Calculated properties

DFT (r2SCAN) run on Sc2C (space group P-3m1), silver-for-scandium substitution, 25% Ag finished: unit-cell edge length a = 3.442 Å, c-axis lattice parameter = 5.047 Å, average bond length at the dopant site (3 nearest neighbors) = 2.366 Å, volumetric strain based on volume per atom = -4.308 %
DFT (r2SCAN) run on In2Ga2BAs5 (space group I-4m2), silicon-for-boron substitution, 1 in 5 finished: unit-cell edge length a = 4.008 Å, c-axis lattice parameter = 29.03 Å, average bond length at the dopant site (4 nearest neighbors) = 2.522 Å, volumetric strain based on volume per atom = 1.770 %
DFT (r2SCAN) run on In4AlN2As3 (space group R3m) finished: unit-cell edge length a = 3.925 Å, c-axis lattice parameter = 48.80 Å, crystal density = 5.656 g/cc, mean NN distance = 2.281 Å, minimum interatomic distance = 1.866 Å
DFT (r2SCAN) run on Sr2Pt4AlGe3 (space group P-4m2), silicon-for-germanium substitution (4-fold site), 1 in 12 finished: unit-cell edge length a = 4.350 Å, c-axis lattice parameter = 10.32 Å, average bond length at the dopant site (4 nearest neighbors) = 2.473 Å, volumetric strain based on volume per atom = -0.389 %
r²SCAN+D3(BJ) run on P2S5 (space group C2/c), silicon-for-phosphorus substitution, 1 in 8 finished: unit-cell edge length a = 12.15 Å, cell length b = 6.390 Å, c-axis lattice parameter = 9.363 Å, average bond length at the dopant site (4 nearest neighbors) = 2.135 Å, volumetric strain based on volume per atom = 1.440 %
hybrid DFT (HSE06) run on MgAl2GeO6 (space group C2/c) finished: unit-cell edge length a = 8.758 Å, cell length b = 10.21 Å, c-axis lattice parameter = 5.542 Å
DFT (PBEsol) run on Na4NpO5 (space group I4/m), chlorine-for-oxygen substitution (6-fold site), 1 in 20 finished: unit-cell edge length a = 7.548 Å, c-axis lattice parameter = 4.775 Å, average bond length at the dopant site (6 nearest neighbors) = 2.590 Å, volumetric strain based on volume per atom = 4.625 %
DFT (r2SCAN) run on ordered Sn0.3Ge0.6Si0.1 (space group Cm), antimony-for-tin substitution (site 1 of 3), 1 in 9 finished: unit-cell edge length a = 13.88 Å, cell length b = 4.211 Å, c-axis lattice parameter = 10.29 Å, average bond length at the dopant site (4 nearest neighbors) = 2.659 Å, volumetric strain based on volume per atom = 0.923 %
DFT (r2SCAN) run on Rb2KCoH6 (space group Fm-3m) finished: unit-cell edge length a = 8.360 Å
DFT (PBEsol) run on MnFePd2Ni4 (space group Pmm2), cadmium-for-palladium substitution (next to 2 Fe, 2 Mn, 6 Ni and 2 Pd), 1 in 8 finished: unit-cell edge length a = 3.639 Å, cell length b = 3.634 Å, c-axis lattice parameter = 7.282 Å, average bond length at the dopant site (12 nearest neighbors) = 2.646 Å, volumetric strain based on volume per atom = 0.937 %
DFT (r2SCAN) run on Sr3AlO4H (space group I4/mcm), nitrogen-for-oxygen substitution, 1 in 16 finished: unit-cell edge length a = 6.753 Å, c-axis lattice parameter = 11.22 Å, mean shortest interatomic distance from the doping site = 1.859 Å, volumetric strain based on volume per atom = 0.872 %
DFT (r2SCAN) run on NaHF2 (space group Pnnm) finished: unit-cell edge length a = 4.690 Å, cell length b = 5.465 Å
DFT (PBEsol) run on CrMnAl2, (110)-cut slab, about 10 Å thick finished: unit-cell edge length a = 4.098 Å, cell length b = 5.893 Å, mean NN distance = 2.387 Å, distance between the outermost atomic planes = 8.704 Å
DFT (r2SCAN) run on ordered In0.75Ga0.25N (space group P-4m2) finished: unit-cell edge length a = 3.434 Å, c-axis lattice parameter = 9.805 Å
DFT (r2SCAN) run on ordered TiTa0.75Nb0.25C2 (space group P-1) finished: unit-cell edge length a = 3.115 Å, cell length b = 5.398 Å, c-axis lattice parameter = 10.30 Å
hybrid DFT (HSE06) run on In5AlSb6 (space group P-4m2), bismuth-for-antimony substitution (site 2 of 3), 1 in 24 finished: unit-cell edge length a = 4.615 Å, c-axis lattice parameter = 19.26 Å, average bond length at the dopant site (4 nearest neighbors) = 2.826 Å, volumetric strain based on volume per atom = 0.361 %